Simulation summary

- ZnAgCuSiSe₂Te₂ [#5]: r2SCAN energy of mixing from Cu2ZnSiSe2Te2 and Ag2ZnSiSe2Te2 in the Fmm2 structure 5.719 meV/atom